Computed values

* tetragonal MgLaPd$_{2}$Al (P4/nmm), (100) slab, thickness t = 8.5 Å: WC (remark: doubtful: it includes the strain energy of another functional's geometry) surface energy per unit area 1.22 J m⁻²
* orthorhombic CuAlSSe (Ama2): PET-MAD-S 1.6 (machine-learned potential) mean atomic volume 19.9 Å³/atom
* monoclinic Pd$_{5}$Se$_{4}$ (P2$_{1}$/c): PBEsol θ$_{D}$^el 234.8 K
* rhombohedral Ca$_{2}$HgI$_{4}$ (R-3m): HSE06 m$_{e}$* 0.76 m_0
* CaZnSi (P63/mmc): optB86b-vdW computed band gap 0.00 eV
* Fe2Co5NiPd4 (Cm): PBEsol density of states N(E) averaged over approximately E$_{F}$ ± 0.4 eV 0.980 states/eV per atom, spin polarization near the Fermi level -63.87 %, highest spin magnetic moment among all atomic sites 2.914 μB, alloy formation enthalpy from the C2/m parent compounds Fe$_{2}$Co$_{5}$Ni$_{5}$ and Fe$_{2}$Co$_{5}$Pd$_{5}$ 10.32 meV per atom
* NbRhPt3 (Cmcm), (001) surface, 3.9 Å film: PBEsol density of states N(E) averaged over approximately E$_{F}$ ± 0.2 eV 0.934 states/eV per atom
* 1T-SiTe$_{2}$ (P-3m1), ruthenium-on-silicon substitution ($\mathrm{Ru_{Si}}$), 1 out of 9: rev-vdW-DF2 (remark: doubtful: two programs disagree under rev-vdW-DF2) substitution energy E$_{sub}$ -0.90 eV
* WCoRh7 (Fmm2): r2SCAN average distance d$_{avg}$ from Co to the 12 nearest atoms 2.667 angstrom
* TaSSe, arsenic-on-sulfur substitution ($\mathrm{As_{S}}$) in a sheet, 1 out of 12: LDA work function φ 5.91 eV
* monoclinic BaHg$_{2}$AlGe (C2): r2SCAN mean atomic volume 25.5 Å³/atom
* Ni2CuAl4 (R-3m): r2SCAN-L density of states N(E) averaged over approximately E$_{F}$ ± 0.2 eV 0.350 states/eV per atom
* rhombohedral CsICl$_{6}$ (R-3m), (11-20) slab, thickness t = 15.0 Å: HSE06 surface energy per unit area 0.02 J m⁻²
* La$_{2}$Sn$_{2}$O$_{7}$ pyrochlore, hafnium-on-lanthanum substitution ($\mathrm{Hf_{La}}$), 1 out of 8: HSE06 computed largest E$_{g}$ near the Fermi energy 4.130 eV, computed HOMO-LUMO energy gap ΔE$_{HL}$ 0.000 eV; vs observed: undoped La2Sn2O7 (cubic, Fd-3m): optical gap 3.93 eV (hydrothermal powder, 13 nm crystallites, from absorption edge, UV-vis diffuse reflectance)
* gamma-GaSe (R3m), Zr substituting for Ga (site 1 of 2), 1 in 14: r2SCAN+D3(BJ) lattice parameter a 3.788 angstrom, cell length c 24.21 angstrom, ⟨d⟩ from the doped site to its 4 NNs 2.611 angstrom, atomic volume change ΔΩ/Ω$_{0}$ 2.188 %
* trigonal CoIn$_{8}$ (P31m): v2-sregTM density of states N(E) averaged over approximately E$_{F}$ ± 0.4 eV 0.503 states/eV per atom